compound	symmetry	theory	density of electronic states g(E) within roughly 0.2 eV on either side of the Fermi level [states/eV per atom]
LaNiSb2	P4/nmm	optB88-vdW	0.635